Within r2SCAN+rVV10, orthorhombic AlTaO₄(010) on trigonal SiO₂(10-11), lattice match 2 is found to have an interfacial work of separation of 1.74 J/m2, a minimum interfacial distance of 1.64 Å and an interfacial dipole of -1.26 eV. delafossite PtCoO₂(0001) on orthorhombic Ca₂Sn(100) was studied in r2SCAN+rVV10 (remark: this method failed a lab check: work of separation), where its interfacial work of separation equals 4.11 J/m2. Within r2SCAN+rVV10, Cmcm ZrSi2(021) on P63/mcm Ti5Si3(10-11) is found to have an interfacial work of separation of 3.26 J/m2, a minimum interfacial distance of 2.24 Å and a contact potential difference V_CPD of 1.33 eV. wurtzite-stannite Cu₂HgSiS₄(110) on hexagonal ZnO(10-10) was studied in r2SCAN+rVV10, where its interfacial work of separation equals 0.561 J/m2, its minimum interfacial distance equals 2.08 Å and its interfacial dipole equals 0.114 eV. Within r2SCAN+rVV10, orthorhombic Cu₂ZnSiS₄(010) on rhombohedral KPrS₂(0001) is found to have an interfacial work of separation of 0.192 J/m2, a minimum interfacial distance of 3.20 Å and an interfacial dipole of 0.668 eV. tetragonal MoO₂(100) on rhombohedral InBO₃(10-11) was studied in r2SCAN+rVV10 (remark: this method failed a lab check: work of separation), where its interfacial work of separation equals 0.699 J/m2. R-3m Bi2Se3(0001) on P-3m1 BaMg2As2(0001) was studied in r2SCAN+rVV10, where its interfacial work of separation equals 0.447 J/m2, its minimum interfacial distance equals 2.71 Å and its interfacial dipole equals 0.365 eV. Fd-3m ZrMo2(111) on P63/mmc Ru(0001) was studied in r2SCAN+rVV10, where its interfacial work of separation equals 5.57 J/m2, its minimum interfacial distance equals 2.63 Å and its contact potential difference V_CPD equals -0.431 eV. Within r2SCAN+rVV10, C2/c SrAl4O7(001) on P-4m2 CdZnTe2(100) [zincblende (110)] is found to have an interfacial work of separation of 0.775 J/m2, a minimum interfacial distance of 2.19 Å and an interfacial dipole of -0.333 eV. Within r2SCAN+rVV10, cubic ZrN(100) on hexagonal CdSe(11-20) (remark: this method failed a lab check: work of separation) is found to have an interfacial work of separation of 0.902 J/m2. Within r2SCAN+rVV10, Pnma Nb2C(011) on P21/c Ca3WO6(001) (remark: this method failed a lab check: work of separation) is found to have an interfacial work of separation of 2.16 J/m2. Within r2SCAN+rVV10, Pm-3m AuZn(110) on P42/mnm MgH2(110) (remark: this method failed a lab check: work of separation) is found to have an interfacial work of separation of 0.935 J/m2.